{"compound": "Y3Pt", "space_group": "Cmcm", "method": "DFT-r2SCAN", "ρλ along the worst axis [×10⁻¹⁶ Ω m²]": 46.1, "spin polarization P of the electric current [%]": -1}
{"compound": "AgZrVO5", "space_group": "C2/c", "method": "DFT-r2SCAN", "DOS effective mass m_d* of the conduction band [mₑ]": 1.5, "conduction band effective density of states N_c at room temperature [per cm³]": 4.7e+19, "energy separation to the next conduction band [eV]": 0.20, "effective hole mass [mₑ]": 5.9, "hole density-of-states effective mass [mₑ]": 8.9, "effective density of states at the valence band edge at room temperature [per cm³]": 6.7e+20}
{"compound": "LaFeNiSi2", "space_group": "I-4m2", "method": "DFT-r2SCAN", "avg. Bader vol. (La) [Å^3]": 20.2, "avg. Bader vol. (Fe) [Å^3]": 13.7, "avg. Bader vol. (Ni) [Å^3]": 14.4, "avg. Bader vol. (Si) [Å^3]": 17.5}
{"compound": "C8H10N4NiO6", "space_group": "P2_1/c", "method": "r²SCAN+rVV10 shifted to the HSE06 gap", "long-wavelength index of refraction": 1.68, "high-frequency relative permittivity": 2.81, "refractive index at 589 nm": 1.70, "zero-frequency electronic birefringence Δn(0)": 0.317, "birefringence Δn at 589 nm": 0.341, "Abbe number (ν_d)": 39}
{"compound": "Y2PtCu3Ge4", "space_group": "P-4m2", "method": "DFT-r2SCAN", "C11 [GPa]": 158, "C12 [GPa]": 79.0, "C13 [GPa]": 101, "C33 [GPa]": 173, "C44 [GPa]": 33.3, "C66 [GPa]": 41.6}
{"compound": "Ga4GeS7", "space_group": "Pc", "method": "DFT-r2SCAN", "valence-band separation E_v1 − E_v2 [eV]": 0.00}
{"compound": "BaRuZn2Ga", "space_group": "P4/mmm", "method": "DFT-r2SCAN", "interband part of Im ε(ω) at a photon energy of 0.5 eV": 8.2, "interband part of Im ε(ω) at a photon energy of 0.75 eV": 8.0, "interband part of Im ε(ω) at a photon energy of 1 eV": 6.5, "interband part of Im ε(ω) at a photon energy of 1.25 eV": 4.6, "interband part of Im ε(ω) at a photon energy of 1.5 eV": 4.3, "interband part of Im ε(ω) at a photon energy of 2 eV": 8.4}
{"compound": "SnBi3Sb4", "space_group": "Amm2", "method": "r²SCAN+rVV10", "minimum Sn–Sb interatomic distance [Å]": 2.91, "minimum Bi–Sb interatomic distance [Å]": 2.97}
{"compound": "PdTe2O5", "space_group": "C2/c", "method": "r²SCAN+rVV10", "m_e* [mₑ]": 2.60}
{"compound": "K3Y2ScS6", "space_group": "C2/m", "method": "r²SCAN+rVV10", "cell volume per atom [Å³/atom]": 25}
{"compound": "Ca2Au4SnGe3", "space_group": "P-4m2", "method": "DFT-r2SCAN", "Ge 4s orbital occupancy per atom": 1.7, "normalized first moment of the occupied Ge 4s projected density of states about E_F [eV]": -8.64, "Ge 4p orbital occupancy per atom": 3.3, "normalized first moment of the occupied Ge 4p projected density of states about E_F [eV]": -3.35}
{"compound": "Mg7Zr2", "space_group": "P-31m", "method": "DFT-r2SCAN", "ρλ along the worst axis [×10⁻¹⁶ Ω m²]": 31.8, "spin polarization P of the electric current [%]": -17}
{"compound": "BaFe4O7", "space_group": "P6_3/m", "method": "r²SCAN+U", "ratio of bulk to shear moduli (K/G)": 2.39, "longitudinal sound velocity [km s⁻¹]": 6.51, "S-wave velocity V_S [km s⁻¹]": 3.37, "mean acoustic wave velocity [km s⁻¹]": 3.78, "T_Debye [K]": 474, "lower limit of lattice thermal conductivity [W/m-K]": 1.3}
{"compound": "CoPdAs", "space_group": "P4/nmm", "method": "DFT-r2SCAN", "reflectivity at 450 nm [%]": 46, "reflectivity at 550 nm [%]": 49, "reflectivity at 633 nm [%]": 50, "reflectivity at 650 nm [%]": 51}
{"compound": "LaMg9Pd3", "space_group": "C2/m", "method": "DFT-r2SCAN", "interband part of Im ε(ω) at a photon energy of 0.5 eV": 147, "interband part of Im ε(ω) at a photon energy of 0.75 eV": 75, "interband part of Im ε(ω) at a photon energy of 1 eV": 44, "interband part of Im ε(ω) at a photon energy of 1.25 eV": 26, "interband part of Im ε(ω) at a photon energy of 1.5 eV": 17, "interband part of Im ε(ω) at a photon energy of 2 eV": 13}
{"compound": "La2MgPd3Al4", "space_group": "P-4m2", "method": "DFT-r2SCAN", "interband part of Im ε(ω) at a photon energy of 0.5 eV": 82, "interband part of Im ε(ω) at a photon energy of 0.75 eV": 50, "interband part of Im ε(ω) at a photon energy of 1 eV": 30, "interband part of Im ε(ω) at a photon energy of 1.25 eV": 23, "interband part of Im ε(ω) at a photon energy of 1.5 eV": 17, "interband part of Im ε(ω) at a photon energy of 2 eV": 12}